crystal; symmetry; system; method; remark; result
Ba₂Pd₄AuSn₃; P4̄m2, no. 115; neutral Sn vacancy (V_Sn) (4-fold site), periodic cell with 40 atoms; LDA; -; electronic density of states near the Fermi level (within about 0.4 eV) 0.516 states/eV per atom
Y₂AuZn; Fm3̄m, no. 225; -; r2SCAN; -; "cell length a 7.153 Å; mass per unit volume 7.990 g/cm³; mean nearest-neighbour distance 3.097 Å; min. internuclear distance 3.097 Å"
Sc₄TiAl₃; P4/mmm, no. 123; neutral Ti vacancy (V_Ti), periodic cell with 32 atoms; MS-B86bl; -; "electronic density of states near the Fermi level (within about 0.4 eV) 0.576 states/eV per atom; spin polarization ratio near the Fermi energy -0.12 %; total spin magnetic moment of the cell 9.471 μ_B; maximum site-projected spin moment 1.571 μ_B"
ordered NbW₀.₅Mo₀.₅ (110); F4̄3m, no. 216; thickness t = 9.0 Å; LDA; doubtful: it includes the strain energy of another functional's geometry; E_surf 2.94 J m-2
HfRhAs; Pnma; -; PET-OMAD-S (machine-learned potential); -; bulk elastic modulus 185 GPa
VMoN₂; Pmm2, no. 25; -; LDA; -; computed band-gap energy 0.00 eV
La₃Ru₂Zn₉; C2/m, no. 12; neutral antisite Ru on the La sublattice (Ru_La) (17-fold site), 28-atom supercell, referenced to the pure elements; PBEsol; -; formation enthalpy 2.95 eV
Hg3In2GaTe3I3; P31m; -; HSE06+D3(BJ); -; computed band-gap energy 1.49 eV